Computed values

| Formula | Space group | System | Functional | Remark | Result |
|---|---|---|---|---|---|
| V₃Se₂ | I4/mmm, tetragonal | lattice fixed to that of Nb₃Se₂ | PBEsol+DMFT | - | largest lasting moment of a d shell in the paramagnet 0.691 μB; largest instantaneous moment of a d shell 2.118 μB; mass enhancement of the quasiparticles 1.628 |
| Cr₃N₂ | R3̄m, rhombohedral | - | PBEsol+DMFT | - | largest lasting moment of a d shell in the paramagnet 2.476 μB; largest instantaneous moment of a d shell 2.833 μB |
| RuMoP | P6̄2m, hexagonal | - | PBEsol+DMFT | - | largest lasting moment of a d shell in the paramagnet 0.274 μB; largest instantaneous moment of a d shell 1.795 μB; mass enhancement of the quasiparticles 1.222 |
| PtTiS₂Se₂ | P3m1, trigonal | -3% [11̄00] uniaxial strain | PBEsol+DMFT | - | largest lasting moment of a d shell in the paramagnet 0.066 μB; largest instantaneous moment of a d shell 1.458 μB; mass enhancement of the quasiparticles 1.086 |
| MnPdLaGe₂ | I4̄m2, tetragonal | +2% (110) biaxial strain | PBEsol+DMFT | - | largest lasting moment of a d shell in the paramagnet 3.577 μB; largest instantaneous moment of a d shell 3.719 μB |
| Mn2AgAl3 | P4/mmm | - | PBEsol+DMFT | - | largest lasting moment of a d shell in the paramagnet 2.117 μB; largest instantaneous moment of a d shell 2.666 μB |
| CuCdOS | P4/nmm, tetragonal | +1.5% (100) biaxial strain | PBEsol+DMFT | - | largest lasting moment of a d shell in the paramagnet 0.717 μB; largest instantaneous moment of a d shell 0.881 μB |
| PtPd2Al | P4/mmm | - | PBEsol+DMFT | - | largest lasting moment of a d shell in the paramagnet 0.043 μB; largest instantaneous moment of a d shell 0.734 μB; mass enhancement of the quasiparticles 1.042 |
| V₂ZrN | P4/nmm, tetragonal | lattice fixed to that of ZrTa₂N | PBEsol+DMFT | - | largest lasting moment of a d shell in the paramagnet 0.909 μB; largest instantaneous moment of a d shell 2.164 μB; mass enhancement of the quasiparticles 1.777 |
| NiAs-type TiS | - | - | PBEsol+DMFT | - | largest lasting moment of a d shell in the paramagnet 0.195 μB; largest instantaneous moment of a d shell 1.622 μB; mass enhancement of the quasiparticles 1.288 |
| ZnMoN2 | P63/mmc | +1.5% biaxial strain in the (10-10) plane | PBEsol+DMFT | - | largest lasting moment of a d shell in the paramagnet 0.018 μB; largest instantaneous moment of a d shell 1.656 μB |
| Mn2Al3In | Fmmm | - | PBEsol+DMFT | - | largest lasting moment of a d shell in the paramagnet 1.695 μB; largest instantaneous moment of a d shell 2.497 μB; mass enhancement of the quasiparticles 3.859 |
| Cu₄NiZr | F4̄3m, cubic | - | PBEsol+DMFT | - | largest lasting moment of a d shell in the paramagnet 0.047 μB; largest instantaneous moment of a d shell 0.997 μB; mass enhancement of the quasiparticles 1.108 |
| AgTi₂ZrN | P4/mmm, tetragonal | +1% [110] uniaxial strain | PBEsol+DMFT | - | largest lasting moment of a d shell in the paramagnet 0.287 μB; largest instantaneous moment of a d shell 1.614 μB; mass enhancement of the quasiparticles 1.316 |
| MgRh2In | P4/mmm | - | PBEsol+DMFT | - | largest lasting moment of a d shell in the paramagnet 0.041 μB; largest instantaneous moment of a d shell 1.081 μB; mass enhancement of the quasiparticles 1.137 |
| Ni₂LiP₂ | I4/mmm, tetragonal | +3% (001) biaxial strain | PBEsol+DMFT | - | largest lasting moment of a d shell in the paramagnet 0.063 μB; largest instantaneous moment of a d shell 0.994 μB; mass enhancement of the quasiparticles 1.224 |
| NbCoNiAl | F-43m | - | PBEsol+DMFT | - | largest lasting moment of a d shell in the paramagnet 0.482 μB; largest instantaneous moment of a d shell 1.721 μB; mass enhancement of the quasiparticles 1.573 |
| Cu₂Fe₂Co | P2/m, monoclinic | - | PBEsol+DMFT | - | largest lasting moment of a d shell in the paramagnet 2.149 μB; largest instantaneous moment of a d shell 2.525 μB |
| NiFeCo₂Zr₂ | C2/m, monoclinic | - | PBEsol+DMFT | - | largest lasting moment of a d shell in the paramagnet 1.250 μB; largest instantaneous moment of a d shell 2.111 μB; mass enhancement of the quasiparticles 2.031 |
| HfZrTiS2Se4 | Cm | - | PBEsol+DMFT | - | largest lasting moment of a d shell in the paramagnet 0.051 μB; largest instantaneous moment of a d shell 1.448 μB |
| SnCoMn₂ | F4̄3m, cubic | ε = +2.4% along [111], all other strain components zero | PBEsol+DMFT | - | largest lasting moment of a d shell in the paramagnet 3.615 μB; largest instantaneous moment of a d shell 3.754 μB |
| V2MoWO10 | P-4 | - | PBEsol+DMFT | not the ground state | largest lasting moment of a d shell in the paramagnet 0.963 μB; largest instantaneous moment of a d shell 1.607 μB |
| ZrMn2O6 | P-31m | at 2.5 GPa | PBEsol+DMFT | not the ground state | largest lasting moment of a d shell in the paramagnet 2.901 μB; largest instantaneous moment of a d shell 3.104 μB |
| WVNb₂ | Fm3̄m, cubic | - | PBEsol+DMFT | - | largest lasting moment of a d shell in the paramagnet 0.561 μB; largest instantaneous moment of a d shell 1.958 μB; mass enhancement of the quasiparticles 1.284 |